Calculated properties

At the r²SCAN level, EuB₂O₃F₂ [#62] shows a density of 5.52 g/cm³, an energy above competing phases of 53 meV/atom and a cohesive energy of 6.19 eV/atom.
According to r²SCAN+rVV10, the cesium copper oxide Cs₄CuO₄ [#12] has a density of 5.36 g/cm³, an energy above competing phases of 55 meV/atom and a cohesive energy of 3.24 eV/atom.
At the r²SCAN+rVV10 level, ZrHf₂Te₂S₄ [#164] shows a density of 6.16 g/cm³, a cohesive energy of 5.59 eV/atom and a states at Fermi level of 0.198 per eV per atom.
At the r²SCAN+rVV10 level, the cesium rubidium bromide CsRbBr₂ [#123] shows a density of 4.33 g/cm³, an energy above competing phases of 4 meV/atom and a cohesive energy of 3.16 eV/atom.
At the PBE level, the zirconium chromium boride ZrCrB₄ [#65] shows a density of 5.71 g/cm³, an energy above competing phases of 5 meV/atom, a cohesive energy of 6.60 eV/atom and a states at Fermi level of 0.29 per eV per atom.
According to PBE, MnP-type VAs has a density of 6.83 g/cm³, an energy above competing phases of 0 meV/atom, a cohesive energy of 4.68 eV/atom and a states at Fermi level of 0.52 per eV per atom. Measurements on VAs (Pnma) find a density of 6.28 g/cm³.
According to r²SCAN+rVV10, the thallium beryllium fluoride TlBeF₃ [#189] has a density of 5.53 g/cm³, an energy above competing phases of 41 meV/atom and a cohesive energy of 4.66 eV/atom.
According to r²SCAN, the magnesium zirconium sulfide MgZrS₂ [#194] (ISPIN = 1) has a density of 4.21 g/cm³ and a cohesive energy of 5.02 eV/atom.